DFT results

Formula; Functional; Remark; Rate constant k_hop(25 °C) per path, easiest direction [s⁻¹]; Rate constant k_hop(100 °C) per path, easiest direction [s⁻¹]; Rate constant k_hop(250 °C) per path, easiest direction [s⁻¹]; Rate constant k_hop(400 °C) per path, easiest direction [s⁻¹]
single Co adatom on a single pseudomorphic layer of Zn on Cu(111); transition-state theory on RPBE with r²SCAN+rVV10's prefactor; "not checked against measurements; the added element's arrangement is assumed; only a scale, as the barrier is under 3 kT"; 6.6e+11; 8.8e+11; 1.2e+12; 1.5e+12